Relaxed structures from a DFT study of a (001) superlattice of anatase TiO2 and ZrO2; 5 and 1 cation planes in turn, stress-free

They can include metastable forms, forms that only their symmetry keeps from distorting, and reference structures, such as a clean host or a free molecule. Many lattices were held, and may come from another functional. Learned potentials proposed many of the starting structures, and made any amorphous part.

A crystal, started in the anatase structure (Ti5ZrO12), relaxed in PBEsol with the lattice free:
{"group": "C2", "cell": {"a": 29.227, "b": 5.387, "c": 5.388, "beta": 90.11}, "sites": [["O", "4c", 0.013, 0.5837, 0.2501], ["O", "4c", 0.0131, 0.0837, 0.7501], ["O", "4c", 0.0674, 0.3331, 0.0008], ["O", "4c", 0.0674, 0.8335, 0.5004], ["O", "4c", 0.0934, 0.8317, 0.999], ["O", "4c", 0.0934, 0.3318, 0.4995], ["O", "4c", 0.1475, 0.5831, 0.2513], ["O", "4c", 0.1481, 0.0835, 0.7518], ["O", "4c", 0.1748, 0.0822, 0.2529], ["O", "4c", 0.1748, 0.5825, 0.7524], ["O", "4c", 0.2286, 0.346, 0.4887], ["O", "4c", 0.2287, 0.8262, 0.0085], ["Ti", "2a", 0, 0.3336, 0], ["Ti", "2b", 0, 0.8339, 0.5], ["Ti", "4c", 0.0804, 0.5852, 0.2526], ["Ti", "4c", 0.0806, 0.0852, 0.7526], ["Ti", "4c", 0.1605, 0.3247, 0.492], ["Ti", "4c", 0.1605, 0.8235, 0.9931], ["Zr", "4c", 0.25, 0.0847, 0.2501]]}

A crystal, started in the anatase structure (Ti5ZrO12), relaxed in r2SCAN+rVV10 with the lattice free:
{"group": "C2", "cell": {"a": 29.201, "b": 5.39, "c": 5.39, "beta": 90.08}, "sites": [["O", "4c", 0.0128, 0.5838, 0.2501], ["O", "4c", 0.0131, 0.0838, 0.7501], ["O", "4c", 0.0675, 0.333, 0.0009], ["O", "4c", 0.0675, 0.834, 0.4999], ["O", "4c", 0.0934, 0.8321, 0.9987], ["O", "4c", 0.0934, 0.3324, 0.5], ["O", "4c", 0.1473, 0.5828, 0.2503], ["O", "4c", 0.1485, 0.0834, 0.7511], ["O", "4c", 0.1746, 0.0824, 0.2515], ["O", "4c", 0.1746, 0.583, 0.7508], ["O", "4c", 0.2287, 0.3541, 0.4793], ["O", "4c", 0.2288, 0.8137, 0.0196], ["Ti", "2a", 0, 0.3335, 0], ["Ti", "2b", 0, 0.8343, 0.5], ["Ti", "4c", 0.0803, 0.585, 0.252], ["Ti", "4c", 0.0807, 0.085, 0.7521], ["Ti", "4c", 0.1606, 0.3275, 0.4925], ["Ti", "4c", 0.1606, 0.8248, 0.9951], ["Zr", "4c", 0.25, 0.0833, 0.2501]]}

A crystal, started in the anatase structure (Ti5ZrO12), relaxed in LDA with the lattice free:
{"group": "C222_1", "cell": {"a": 5.339, "b": 29.003, "c": 5.339}, "sites": [["O", "4b", 0, 0.0127, 0.25], ["O", "4b", 0, 0.1472, 0.25], ["O", "4b", 0, 0.1749, 0.75], ["O", "4b", 0, 0.3251, 0.75], ["O", "4b", 0, 0.3514, 0.25], ["O", "4b", 0, 0.4868, 0.25], ["O", "8c", 0.2243, 0.2286, 0.4743], ["O", "8c", 0.2494, 0.4325, 0.5006], ["O", "8c", 0.2498, 0.0934, 0.5007], ["Ti", "4a", 0.2495, 0.5, 0.5], ["Ti", "4b", 0, 0.0802, 0.25], ["Ti", "4b", 0, 0.4193, 0.25], ["Ti", "8c", 0.2484, 0.1607, 0.4985], ["Zr", "4b", 0, 0.25, 0.75]]}
